Relaxed structures from a DFT study of Sn on Zn's site at the perfect basal screw dislocation in ZnO (P63mc)

They can include metastable forms and reference structures, such as a clean host or a free molecule. Learned potentials proposed many of the starting structures, and made any amorphous part.

The defect in the dipole's cell (O288SnZn287, charge +2), relaxed in r2SCAN:
576
Lattice="16.8602 -15.5683 1.6174 16.7856 15.5684 -1.618 0 0 12.941" pbc="T T T"
Zn 10.488 8.088 -0.66
O 23.574 7.47 -0.644
Zn 23.502 5.528 -0.457
O 12.353 7.477 -0.47
Zn 21.696 8.11 -0.468
O 21.73 10.075 -0.466
Zn 12.363 10.672 -0.482
O 21.683 4.868 -0.356
Zn 12.359 5.499 -0.396
O 17.978 7.467 -0.379
Zn 16.106 8.088 -0.379
O 16.116 10.063 -0.388
Zn 17.984 10.685 -0.378
O 16.1 4.871 -0.299
Zn 17.961 5.494 -0.286
O 17.982 12.659 -0.302
Zn 16.115 13.27 -0.296
O 12.336 2.278 -0.186
Zn 21.649 2.897 -0.169
O 17.953 2.272 -0.123
Zn 16.084 2.899 -0.123
O 16.124 -0.313 0.132
Zn 17.988 0.305 0.126
O 21.745 -0.315 0.187
Zn 12.378 0.321 0.195
O 3.94 2.278 0.208
Zn 30.157 2.875 0.226
O 17.981 -2.911 0.304
Zn 16.114 -2.283 0.301
Zn 23.576 0.322 0.338
O 12.374 -2.921 0.387
Zn 21.725 -2.296 0.395
O 10.534 -0.301 0.413
O 26.291 2.23 0.433
Zn 7.716 2.867 0.459
Zn 23.604 -4.873 0.649
O 23.598 -2.884 0.597
Zn 10.526 -2.256 0.585
O 7.712 4.844 0.584
O 10.513 -5.551 0.668
Zn 26.34 5.522 0.746
O 27.354 -5.494 0.927
Zn 6.804 -4.86 0.966
O 6.801 -2.89 1.006
Zn 27.365 -2.296 1.03
Zn 9.546 5.476 1.003
O 9.543 7.458 0.956
Zn 24.5 8.122 0.978
O 24.528 4.832 1.074
O 20.78 7.469 1.15
Zn 13.301 8.083 1.148
O 13.308 10.061 1.129
O 29.218 -2.916 1.229
Zn 4.939 -2.275 1.226
O 27.364 -0.319 1.158
Zn 24.516 2.851 1.235
O 13.3 4.874 1.22
O 15.169 7.469 1.238
Zn 18.906 8.093 1.241
O 18.925 10.065 1.238
Zn 15.177 10.675 1.233
Zn 20.788 10.695 1.159
Zn 6.786 0.356 1.289
O 9.49 2.249 1.251
O 18.898 4.869 1.333
Zn 15.165 5.493 1.32
Zn 20.748 5.501 1.273
O 15.173 12.651 1.318
Zn 18.921 13.283 1.317
O 4.946 -0.305 1.432
Zn 29.215 0.286 1.413
O 20.735 2.263 1.445
Zn 13.283 2.906 1.434
O 32.971 -0.324 1.48
Zn 1.195 0.304 1.492
O 15.147 2.278 1.495
Zn 18.87 2.897 1.501
O 18.929 -0.32 1.748
Zn 15.182 0.311 1.748
O 15.211 -13.311 1.754
Zn 18.943 -12.668 1.754
O 13.321 -0.313 1.817
Zn 20.786 0.306 1.8
O 29.155 2.252 1.815
Zn 4.883 2.91 1.828
O 18.944 -10.695 1.918
Zn 15.234 -10.081 1.939
O 15.178 -2.911 1.918
Zn 18.916 -2.294 1.921
O 13.353 -10.723 2.041
Zn 20.811 -10.067 2.001
O 15.183 -8.111 2.003
Zn 18.934 -7.48 2.004
O 18.928 -5.504 2
Zn 15.186 -4.879 2.006
O 20.787 -2.909 2.011
Zn 13.313 -2.279 2
O 24.614 -0.287 1.974
Zn 9.549 0.341 2.022
O 20.801 -8.092 2.097
Zn 13.331 -7.468 2.104
O 13.315 -5.506 2.106
Zn 20.796 -4.89 2.082
O 6.715 2.253 2.053
Zn 27.315 2.864 2.066
O 9.579 -2.902 2.203
Zn 24.555 -2.274 2.206
Zn 6.76 5.469 2.206
O 9.568 -8.101 2.283
Zn 24.548 -7.488 2.288
O 24.551 -5.502 2.261
Zn 9.593 -4.869 2.292
O 27.339 4.828 2.265
O 7.736 -5.488 2.592
Zn 26.406 -4.889 2.552
O 26.389 -2.903 2.626
Zn 7.748 -2.249 2.634
O 10.502 4.862 2.622
O 23.578 7.439 2.579
Zn 10.491 8.073 2.572
Zn 23.569 5.47 2.709
Zn 12.364 10.665 2.749
O 4.002 -2.902 2.841
Zn 26.369 0.294 2.804
O 23.519 2.238 2.847
Zn 12.359 5.491 2.838
O 12.356 7.467 2.764
Zn 21.715 8.093 2.769
O 16.119 10.06 2.847
O 21.731 10.065 2.773
Zn 30.169 -2.306 2.851
O 7.793 -0.28 2.863
Zn 10.483 2.9 2.871
O 16.102 4.871 2.938
O 21.713 4.867 2.877
O 17.978 7.466 2.858
Zn 16.107 8.085 2.857
Zn 17.986 10.684 2.858
O 17.986 12.658 2.933
Zn 16.12 13.27 2.934
O 30.167 -0.329 3.016
Zn 17.964 5.494 2.954
O 2.139 -0.314 3.105
Zn 4.002 0.33 3.057
Zn 32.035 0.289 3.101
O 12.336 2.278 3.051
O 17.948 2.271 3.12
Zn 16.081 2.899 3.115
Zn 21.676 2.895 3.054
O 18.009 -13.299 3.373
Zn 16.152 -12.684 3.377
O 16.12 -0.316 3.369
O 21.749 -0.319 3.42
Zn 12.378 0.32 3.432
Zn 17.984 0.303 3.363
O 3.942 2.279 3.445
Zn 30.122 2.873 3.436
O 16.149 -10.712 3.549
Zn 18.018 -10.075 3.539
O 17.979 -2.912 3.539
Zn 16.111 -2.286 3.535
Zn 23.588 0.321 3.549
O 21.752 -10.686 3.617
O 17.993 -8.102 3.622
Zn 16.129 -7.482 3.622
O 16.118 -5.51 3.624
Zn 17.988 -4.886 3.616
O 12.38 -2.91 3.623
Zn 21.727 -2.299 3.624
O 10.534 -0.302 3.649
O 26.295 2.211 3.647
Zn 12.414 -10.085 3.657
O 12.376 -8.118 3.706
Zn 21.749 -7.484 3.713
O 21.744 -5.502 3.699
Zn 12.388 -4.873 3.727
Zn 7.716 2.871 3.697
O 23.596 -2.892 3.824
Zn 10.526 -2.262 3.82
O 7.713 4.85 3.824
O 23.607 -8.117 3.905
Zn 10.527 -7.466 3.911
O 10.523 -5.504 3.919
Zn 23.604 -4.878 3.875
Zn 26.372 5.465 3.872
O 27.359 -5.512 4.159
Zn 6.798 -4.848 4.215
O 6.798 -2.879 4.248
Zn 27.364 -2.305 4.239
Zn 9.549 5.479 4.242
O 9.547 7.463 4.198
Zn 24.513 8.09 4.194
O 24.546 4.821 4.315
O 27.375 -0.333 4.384
Zn 24.524 2.84 4.433
O 20.782 7.464 4.385
Zn 13.301 8.076 4.381
O 13.312 10.054 4.361
Zn 20.788 10.691 4.393
O 29.219 -2.924 4.465
Zn 4.935 -2.272 4.462
Zn 6.787 0.357 4.522
O 9.49 2.25 4.489
O 13.297 4.875 4.459
Zn 20.771 5.495 4.497
O 15.17 7.467 4.474
Zn 18.911 8.09 4.475
O 18.924 10.063 4.476
Zn 15.18 10.673 4.466
Zn 29.222 0.276 4.64
O 18.913 4.869 4.568
Zn 15.162 5.491 4.555
O 15.183 12.649 4.551
Zn 18.919 13.284 4.553
O 4.945 -0.302 4.669
O 32.98 -0.324 4.712
Zn 1.203 0.306 4.725
O 15.145 2.279 4.733
O 20.749 2.264 4.674
Zn 13.281 2.907 4.673
Zn 18.882 2.896 4.734
O 15.193 -13.31 4.986
Zn 18.946 -12.667 4.991
O 18.932 -0.321 4.982
Zn 15.182 0.312 4.985
Zn 20.789 0.306 5.027
O 13.321 -0.309 5.055
O 29.157 2.24 5.052
Zn 4.883 2.915 5.065
O 18.951 -10.694 5.154
Zn 15.216 -10.086 5.162
Zn 20.816 -10.067 5.236
O 15.187 -8.114 5.238
Zn 18.935 -7.48 5.238
O 18.926 -5.504 5.235
Zn 15.187 -4.883 5.242
O 15.178 -2.913 5.155
O 20.785 -2.913 5.241
Zn 13.316 -2.274 5.238
Zn 18.915 -2.295 5.154
O 24.615 -0.294 5.203
Zn 27.313 2.855 5.247
O 13.347 -10.727 5.258
O 20.802 -8.092 5.333
Zn 13.327 -7.485 5.325
O 13.32 -5.518 5.341
Zn 20.795 -4.893 5.314
Zn 9.551 0.342 5.258
O 6.714 2.255 5.288
O 9.575 -2.891 5.443
Zn 24.555 -2.282 5.427
Zn 6.761 5.48 5.447
O 9.58 -8.133 5.514
Zn 24.548 -7.498 5.52
O 24.547 -5.514 5.49
Zn 9.585 -4.857 5.535
O 27.345 4.816 5.465
O 7.737 -5.508 5.828
Zn 26.402 -4.912 5.774
O 26.382 -2.927 5.838
O 23.581 7.432 5.811
Zn 10.487 8.095 5.814
Zn 7.746 -2.238 5.871
O 10.502 4.866 5.861
Zn 23.581 5.461 5.918
Zn 26.374 0.298 5.993
O 12.351 7.48 6.003
Zn 21.719 8.091 5.999
O 21.733 10.062 6.01
Zn 12.378 10.649 5.985
O 4.001 -2.904 6.077
Zn 30.182 -2.308 6.074
O 7.793 -0.272 6.101
O 23.536 2.242 6.084
Zn 10.482 2.904 6.108
O 21.728 4.866 6.118
Zn 12.357 5.501 6.076
O 17.977 7.466 6.092
Zn 16.106 8.086 6.092
O 16.116 10.062 6.085
Zn 17.984 10.685 6.093
O 30.184 -0.332 6.246
O 16.099 4.869 6.172
Zn 17.959 5.493 6.178
O 17.983 12.659 6.17
Zn 16.116 13.272 6.172
O 2.138 -0.313 6.344
Zn 4 0.333 6.293
Zn 32.049 0.291 6.331
O 12.334 2.28 6.289
Zn 21.686 2.892 6.282
O 17.955 2.269 6.352
Zn 16.087 2.897 6.351
O 18.004 -13.297 6.606
Zn 16.143 -12.684 6.601
O 16.123 -0.316 6.604
Zn 17.987 0.301 6.597
O 21.751 -0.323 6.652
Zn 12.377 0.322 6.67
O 3.938 2.283 6.68
Zn 30.124 2.869 6.656
O 16.152 -10.713 6.771
Zn 18.019 -10.074 6.769
O 17.982 -2.911 6.776
Zn 16.113 -2.286 6.771
Zn 23.584 0.319 6.76
O 21.754 -10.68 6.856
Zn 12.416 -10.09 6.865
O 12.381 -8.122 6.945
O 17.995 -8.101 6.858
Zn 16.131 -7.481 6.852
O 16.12 -5.51 6.862
O 21.739 -5.504 6.936
Zn 17.989 -4.886 6.852
O 12.38 -2.91 6.857
Zn 21.719 -2.302 6.853
O 10.534 -0.302 6.887
O 26.31 2.208 6.891
Zn 7.715 2.872 6.932
Zn 21.746 -7.486 6.95
Zn 12.388 -4.874 6.953
O 23.588 -2.908 7.04
Zn 26.352 5.495 6.989
O 23.61 -8.103 7.15
Zn 10.529 -7.468 7.118
Zn 23.6 -4.896 7.102
Zn 10.527 -2.26 7.058
O 7.714 4.851 7.059
O 10.525 -5.506 7.155
O 27.352 -5.481 7.408
Zn 6.8 -4.849 7.441
Zn 27.397 -2.377 7.414
O 9.544 7.473 7.433
Zn 24.508 8.113 7.408
O 6.798 -2.88 7.483
O 27.417 -0.386 7.533
Zn 9.546 5.488 7.476
O 24.573 4.834 7.579
O 20.781 7.463 7.618
Zn 13.301 8.084 7.622
O 13.309 10.064 7.611
Zn 20.788 10.698 7.622
O 29.243 -2.938 7.694
Zn 4.935 -2.27 7.695
O 9.488 2.251 7.724
Zn 24.532 2.84 7.666
O 13.297 4.88 7.693
Zn 20.737 5.494 7.709
O 15.168 7.469 7.71
Zn 18.907 8.093 7.708
O 18.925 10.065 7.71
Zn 15.18 10.677 7.704
Zn 6.786 0.358 7.759
O 18.894 4.862 7.797
Zn 15.163 5.493 7.79
O 15.173 12.655 7.789
Zn 18.919 13.286 7.789
O 4.945 -0.3 7.904
Zn 29.242 0.281 7.858
O 20.762 2.258 7.905
Zn 13.282 2.911 7.907
O 32.972 -0.321 7.956
Zn 1.197 0.306 7.963
O 15.146 2.279 7.967
Zn 18.89 2.889 7.967
O 15.194 -13.308 8.222
Zn 18.941 -12.666 8.224
O 18.936 -0.321 8.218
Zn 15.182 0.311 8.219
O 13.322 -0.313 8.291
Zn 20.794 0.298 8.262
O 29.155 2.245 8.295
Zn 4.883 2.916 8.3
O 18.945 -10.693 8.391
Zn 15.235 -10.084 8.382
O 15.179 -2.91 8.391
Zn 18.918 -2.295 8.391
O 24.59 -0.332 8.434
O 13.363 -10.732 8.471
Zn 20.811 -10.066 8.473
O 15.191 -8.114 8.473
Zn 13.339 -7.467 8.543
Zn 18.934 -7.478 8.475
O 18.928 -5.502 8.472
Zn 15.19 -4.879 8.478
O 20.793 -2.906 8.483
Zn 13.314 -2.279 8.476
Zn 9.548 0.343 8.493
O 6.713 2.254 8.523
Zn 27.324 2.821 8.454
O 20.8 -8.091 8.57
O 13.319 -5.506 8.575
Zn 20.796 -4.889 8.553
O 27.398 4.904 8.61
O 9.574 -8.12 8.738
O 24.56 -5.471 8.735
O 9.578 -2.9 8.682
Zn 24.504 -2.345 8.658
Zn 6.76 5.484 8.678
Zn 24.552 -7.467 8.761
Zn 9.593 -4.865 8.773
Zn 26.411 -4.845 9.024
O 23.575 7.467 9.033
Zn 10.486 8.106 9.046
O 7.739 -5.495 9.061
O 26.403 -2.815 9.093
Zn 7.747 -2.246 9.108
Zn 26.384 -0.151 9.147
O 10.502 4.867 9.092
Zn 23.459 5.517 9.064
O 12.347 7.483 9.238
Zn 21.696 8.114 9.231
O 21.731 10.077 9.245
Zn 12.366 10.682 9.223
O 4 -2.9 9.311
Zn 30.173 -2.303 9.313
O 7.793 -0.278 9.336
O 23.578 2.241 9.341
Zn 10.483 2.906 9.341
O 21.677 4.847 9.336
Zn 12.356 5.504 9.311
O 17.978 7.466 9.325
Zn 16.107 8.088 9.327
O 16.117 10.064 9.32
Zn 17.984 10.687 9.328
O 16.099 4.87 9.408
Zn 17.959 5.492 9.416
O 17.981 12.661 9.404
Zn 16.115 13.275 9.407
O 30.153 -0.323 9.49
Zn 3.999 0.331 9.528
O 12.335 2.28 9.522
Zn 21.694 2.872 9.516
O 2.136 -0.311 9.579
Zn 32.031 0.293 9.571
O 17.955 2.27 9.583
Zn 16.087 2.898 9.584
O 18.001 -13.296 9.842
Zn 16.142 -12.682 9.837
O 16.124 -0.313 9.838
Zn 17.988 0.303 9.832
O 21.76 -0.312 9.889
Zn 12.378 0.323 9.904
O 3.938 2.281 9.914
Zn 30.126 2.886 9.902
O 16.138 -10.709 10.013
Zn 18.012 -10.074 10.006
O 17.983 -2.91 10.011
Zn 16.115 -2.283 10.006
Zn 23.602 0.311 10.024
O 21.753 -10.68 10.091
Zn 12.521 -10.042 10.073
O 17.994 -8.101 10.094
Zn 16.131 -7.48 10.089
O 16.12 -5.509 10.097
Zn 17.99 -4.885 10.088
O 12.374 -2.921 10.093
Zn 21.721 -2.293 10.101
O 10.534 -0.299 10.121
O 12.4 -8.097 10.179
Zn 21.746 -7.482 10.186
O 21.744 -5.498 10.172
Zn 12.38 -4.884 10.191
Zn 7.715 2.874 10.165
O 26.327 3.03 10.229
Zn 10.538 -7.502 10.335
O 23.596 -2.889 10.312
Zn 10.527 -2.255 10.292
O 7.713 4.852 10.29
Sn 26.354 5.178 10.303
O 23.61 -8.099 10.377
O 10.516 -5.551 10.4
Zn 23.6 -4.882 10.361
O 27.35 -5.469 10.634
Zn 6.804 -4.859 10.683
O 6.801 -2.889 10.722
Zn 9.547 5.486 10.709
O 9.545 7.469 10.662
Zn 24.483 8.068 10.664
Zn 27.377 -2.288 10.756
O 27.317 -0.223 10.819
O 24.419 4.928 10.777
O 13.305 10.071 10.835
O 29.217 -2.895 10.935
Zn 4.938 -2.273 10.931
O 13.298 4.878 10.926
O 15.166 7.472 10.944
O 20.784 7.466 10.851
Zn 13.299 8.091 10.854
Zn 18.907 8.091 10.944
O 18.924 10.064 10.944
Zn 15.177 10.679 10.938
Zn 20.782 10.703 10.862
Zn 6.786 0.359 10.992
O 9.488 2.252 10.957
Zn 24.428 2.86 10.982
O 18.898 4.867 11.035
Zn 15.163 5.496 11.025
Zn 20.747 5.497 10.96
O 15.172 12.657 11.023
Zn 18.917 13.287 11.024
O 4.946 -0.303 11.138
Zn 29.217 0.298 11.103
O 20.757 2.266 11.137
Zn 13.283 2.911 11.14
O 32.967 -0.319 11.186
Zn 1.194 0.307 11.198
O 15.146 2.278 11.2
Zn 18.885 2.895 11.2
O 15.188 -13.303 11.457
Zn 18.942 -12.665 11.458
O 13.321 -0.316 11.524
O 18.937 -0.318 11.452
Zn 15.181 0.31 11.453
Zn 20.794 0.307 11.499
O 29.179 2.263 11.536
Zn 4.881 2.913 11.534
O 18.942 -10.692 11.625
Zn 15.228 -10.083 11.632
O 15.179 -2.907 11.625
Zn 18.917 -2.292 11.628
O 13.33 -10.712 11.728
Zn 20.81 -10.065 11.708
O 15.19 -8.114 11.71
Zn 18.934 -7.479 11.711
O 18.928 -5.503 11.707
Zn 15.192 -4.874 11.713
O 20.789 -2.907 11.719
Zn 13.312 -2.283 11.708
O 24.607 -0.271 11.692
Zn 9.548 0.347 11.728
O 20.801 -8.09 11.805
Zn 13.345 -7.455 11.794
O 13.32 -5.499 11.811
Zn 20.795 -4.888 11.79
O 6.713 2.255 11.755
O 9.575 -2.901 11.912
Zn 24.545 -2.268 11.919
Zn 27.402 2.859 11.92
Zn 6.759 5.475 11.913
O 9.578 -8.333 11.962
Zn 24.549 -7.48 11.997
O 24.555 -5.492 11.973
Zn 9.587 -4.859 12.002
O 27.363 4.931 12.02
O 7.751 -5.545 12.293
Zn 26.405 -4.87 12.264
O 26.392 -2.871 12.336
Zn 7.746 -2.237 12.341
O 10.504 4.864 12.325
O 3.999 -2.896 12.546
Zn 26.338 0.288 12.54
Zn 30.172 -2.296 12.563
O 7.793 -0.273 12.57
O 23.506 2.255 12.584
Zn 10.484 2.904 12.575
O 30.149 -0.317 12.717
O 2.135 -0.311 12.812
Zn 3.999 0.328 12.763
Zn 32.029 0.287 12.808
O 18.004 -13.295 13.075
Zn 16.146 -12.683 13.073
Zn 18.011 -10.076 13.243
O 16.137 -10.71 13.252
O 21.751 -10.683 13.324
O 17.993 -8.103 13.329
Zn 16.131 -7.48 13.328
O 16.119 -5.509 13.331
Zn 17.989 -4.885 13.323
Zn 12.518 -10.038 13.375
O 12.384 -8.093 13.407
Zn 21.748 -7.481 13.421
O 21.746 -5.498 13.406
Zn 12.377 -4.885 13.428
O 23.607 -8.111 13.612
Zn 10.526 -7.507 13.614
